[ωB97X-D3(BJ)] gaseous CMe, name: methylcarbon: central-atom Hirshfeld charge q(C) = -0.10 e, Hirshfeld (stockholder) charge of the coordinated methyl group = 0.10 e, Hirshfeld spin population on the central C atom = 0.82, Hirshfeld spin on the Me ligand = 0.18